r²SCAN+rVV10 predicts that an isolated Ti adatom on Ir(110) (remark: this method missed its lab check on metal adatoms; the program warned about an electronic state; the slab's magnetism may be an artefact) has an adsorption energy from the free atom (negative if bound) of -7.069 eV. rev-vdW-DF2 predicts that a single Os adatom on monolayer WSe2 (remark: the same calculation in r2SCAN+rVV10 missed its lab check on metal adatoms; the adatom is metastable, as it's lower once it enters or rearranges the surface) has an adsorption energy from the free atom (negative if bound) of -2.355 eV. rev-vdW-DF2 gives a lone H adatom on bare anatase TiO2(101) (remark: not checked against measurements) an adsorption energy from the free atom (negative if bound) of -2.387 eV. HSE06+D3(BJ)//r²SCAN+rVV10 predicts that atomic Ga on a single HfS2 sheet (1T polytype, isolated adatom) (remark: the same calculation in r2SCAN+rVV10 missed its lab check on metal adatoms; D3's coefficients switch near this geometry; the program warned about an electronic state; may depend on the cell and k-mesh) has an adsorption energy from the free atom (negative if bound) of -2.250 eV.